Simulation summary

- scandium trialuminide (space group Pm-3m), oxygen hopping between interstitial positions, p(O2) = 1 bar, dilute-solution approximation, compound formation neglected: PBEsol + harmonic transition-state theory on rescaled r2SCAN geometries and vibrations (remark: not checked against measurements; beyond the dilute limit, so only a formal value) log10 of the permeability in atoms/(m s) (100 °C) 50.8, log10 of the permeability in atoms/(m s) (400 °C) 36.1, log10 of the permeability in atoms/(m s) (800 °C) 29.3
- shorted MIM capacitor with a wurtzite Al0.67Sc0.33N(0001) dielectric and Al(111) electrodes, 8 cation planes thick, ordered alloy with zigzag chains of the rarer cation, fcc Al strained to fit the film, abrupt single-domain model, with 1/3 N removed for each outermost cation at its top interface, at the bottom electrode: TASK on r2SCAN+rVV10 geometries (remark: the same calculation in r2SCAN+rVV10 missed its lab check; an electrode reconstructed; includes any change in the interface's bonding) change in the electron barrier on polarization switching (pointing away from the electrode minus toward it) -0.33 eV
- amorphous multicomponent oxide with In, Ga and Zn cations in a mole ratio of 5:1:6, In atom (with a share of the trapped electrons; neighbours O at 2.10, 2.12 and 2.15 Å; nearest metal Zn at 2.91 Å; 3.0 Å from the defect) at interstitial H (charge -1; as a hydroxyl; nearest metals In at 2.5 Å, In at 2.6 Å, Zn at 2.6 Å, Zn at 2.7 Å and In at 2.9 Å): r²SCAN (remark: a learned potential made the glass; it may ionize in a larger cell; metals trap two of the electrons, and in HSE06 such forms are almost never as stable as charge +1; includes a lasting rearrangement of the glass) gain of s electrons in the atom's sphere (relative to the same atom without the defect) 0.12
- bare Ru(0001), (tert-butyl)(dimethylamino)dimethylsilane adsorbed, 1.01 nm² cell: transition-state theory on optB88-vdW//r2SCAN+rVV10 (remark: not checked against measurements) Arrhenius activation energy of molecular desorption (250 °C) 1.00 eV, log10 of the rate constant of molecular desorption in s⁻¹ (150 °C) 7.9, log10 of the rate constant of molecular desorption in s⁻¹ (250 °C) 10.2, log10 of the rate constant of molecular desorption in s⁻¹ (350 °C) 11.7, log10 of the rate constant of molecular desorption in s⁻¹ (450 °C) 12.8
- hydrogenated amorphous silicon carbonitride (SiCN:H) with 39% H (modelled as Si36N22C28H54), reaction Si-CH3 + H2S → Si-SH + CH4 of one molecule with one Si-CH3 bond, at one 1.87 Å bond picked for a low product, with the attacked Si bonded to 2 N and 2 C, and the leaving C to 3 H and 1 Si at angles of 109°, 110° and 114° to the bond: r2SCAN+rVV10 (remark: the glass is a bond-switching model) zero-point correction to the energy of the molecule beside the bond before it reacts (relative to the free gas and the empty glass) 0.09 eV, zero-point correction to the reaction energy (from the free gas and the empty glass, with the by-product removed to the gas) 0.07 eV
- monoclinic hafnium dioxide, fluorine substitutional on oxygen (FO), O_3c site, defect charge +1, N_def = 1×10²⁰ cm⁻³, scattering by carriers omitted, directional average: HSE06 (partly with r2SCAN force constants) + T-matrix and Boltzmann transport (remark: the same calculation in r2SCAN missed its lab check on dopants that give free carriers; the defect's scattering is probably a little low; the host's anharmonic force constants fit less well than usual) reduction of the lattice thermal conductivity at 300 K 4.0 %, added thermal resistivity at 300 K 3.2 m K/kW
- methyl-terminated amorphous SiO2 with residual OH (2.8 Si-CH3 and 1.4 OH per nm²), a model of SiOCH, reaction [C8H17O3P]H* + Ru(EtCp)2 → [C8H17O3P]Ru(EtCp)* + EtCpH (Ru(EtCp)2 = bis(ethylcyclopentadienyl)ruthenium) at a full inhibitor layer of octylphosphonic acid (bound by OctPO3H2 + OH* → PC8H18O3* + H2O; 0.7 per nm²), 10 Pa gas pressure, 1.45 nm² cell: transition-state theory on HSE06-D3(BJ)//r2SCAN+rVV10 (remark: not checked against measurements; one patch of a glass that a learned potential made; the separated products may be too high; the slab may have a lower form; with estimated vibrations) Arrhenius activation energy of desorption of the gaseous product (250 °C) 1.47 eV, log10 of the rate constant of desorption of the gaseous product in s⁻¹ (250 °C) 5.0
- amorphous-phase In2O3, O atom (bonded to 4 In at 2.08 to 2.59 Å), pristine structure from quench run 3: LAK on r2SCAN geometries (remark: such values missed their lab check; a learned potential made the glass) quadrupole coupling C_Q of ¹⁷O -2.99 MHz
- amorphous multicomponent oxide with In, Ga and Zn cations in a mole ratio of 2:2:1, O atom (of a hydroxyl; neighbours Ga at 1.92 Å (which has 5 O), Zn at 2.00 Å (4 O); H at 0.995 Å; 1.0 Å from the defect) at interstitial H (charge +1; as a hydroxyl; nearest metals Ga at 2.3 Å, Zn at 2.5 Å, Zn at 2.9 Å, In at 3.0 Å and In at 3.1 Å): LAK with a full core hole on r2SCAN geometries (remark: such values missed their lab check; a learned potential made the glass) shift of the onset of the O K-edge absorption (relative to the same atom without the defect) 2.04 eV, shift of the centroid of the O K-edge absorption (relative to the same atom without the defect) 0.90 eV
- charge-compensated Gd/Ga co-doped polar orthorhombic Hf0.5Zr0.5O2 (Pca2_1) with Gd on 6.25% and Ga on 6.25% of cation sites and vacancies on 3.12% of O sites, fully relaxed, one Hf14Zr14Gd2Ga2O62 SQS, uniform shift-across (SA) switching path through Pbcm, O passing through the cation planes: r2SCAN+rVV10 (remark: not checked against measurements; includes an atom's hop to another site) switching barrier 152.4 meV per formula unit, energy of the reversed state relative to the start, with the dopants left in place 5.6 meV per formula unit, spontaneous polarization (half the charge switched along c) 71.0 μC/cm²
- *CH3CNCH2 → *CH2CNCH2 + *H on the Ni/Si-terminated NiSi(111) facet: harmonic transition-state theory on optB88-vdW//rev-vdW-DF2 (remark: the same calculation in rev-vdW-DF2 missed its lab check on barriers) log10 of the forward rate constant in s⁻¹ (200 °C) 1.3, log10 of the forward rate constant in s⁻¹ (300 °C) 3.3, log10 of the forward rate constant in s⁻¹ (400 °C) 4.7
- ordered Hf0.5Zr0.5O2 (space group Pc), calcium interstitial defect (Ca_i), atomically ordered alloy, minimum-energy site along the migration pathway: HSE06 (remark: depends on the cell's size; a rival form or path lies close; not checked against measurements) relaxation volume (charge +2, Fermi level at the valence band top) 20.6 Å³, relaxation volume (charge +2, Fermi level at the conduction band bottom) 24.1 Å³